Calculated properties

At the rev-vdW-DF2 level, the reaction HfCp(NH)Cl* → HfCpCl* + NH* on Hf/N-terminated HfN(100) shows a hafnium-nitrogen distance in the activated complex (bond being broken) of 3.41 Å, a transition-state imaginary-mode wavenumber with immobile slab atoms, sign dropped of 234 cm^-1, a Bader charge on the adsorbate in the transition state (net) of -1.13 e and a zero-point energy correction to the forward activation energy of -0.05 eV.